Calculated properties

Q: What does r2SCAN give for In₂Pt₂La (space group No. 139) (remark: metallic, and in good metals electrons carry most of the heat)?
A: The ratio of bulk to shear moduli (K/G) is 6.26, the compressional wave velocity is 3.46 km/s, the transverse sound velocity is 1.26 km/s, the vm is 1.43 km/s, the Debye temperature is 150 K and the κ_min is 0.42 W/(m K).